DFT results

PBEsol on r²SCAN geometries gives a struck Si lattice atom in Si2N2O (sinoite-type lattice with c < b < a, bonded to 3 N, 1 O, 200-atom cell at 0 K, recoil roughly 3° from anti-parallel to one bond, 68° from a bond to a neighbour, 81° from c, its line 1.6 Å off the N atom 0.7 Å ahead, one trajectory, recoil energy 42.8 eV) (remark: not checked against measurements) a stored defect energy after relaxation of 19.63 eV.

DFT-r2SCAN predicts that a recoiling P atom in GaP (space group F-43m) (bonded to 4 Ga, 144-atom cell at 0 K, kicked along [0.75 0.4 1], 54° from pointing at a bonded neighbour, on a line that passes 1.3 Å from the P atom 3.6 Å ahead, one trajectory after a recoil of 14.3 eV) (remark: not checked against measurements) has a stored defect energy after relaxation of 3.68 eV.

RPBE on r²SCAN geometries gives a struck N lattice atom in hexagonal GaN (space group P63mc) (WZ, 4 bonds to Ga, 192-atom cell, 0 K, knock-on ≈3° off [11-20], 38° from head-on with a bonded atom, impact parameter b = 0.2 Å to N 3.2 Å ahead, E_PKA = 15.7 eV, single run) (remark: not checked against measurements) a stored defect energy after relaxation of 7.01 eV.

PBEsol on r²SCAN geometries predicts that a struck Al lattice atom in cubic AlSb (space group F-43m) (E_PKA = 13.1 eV, single run, coordination 4 Sb, 144-atom box, 0 K, recoil angle ≈3° to [111] and 3° to a PKA-to-neighbor bond vector, impact parameter b = 0.1 Å for Sb 2.7 Å ahead) (remark: not checked against measurements) has a stored defect energy after relaxation of 3.82 eV.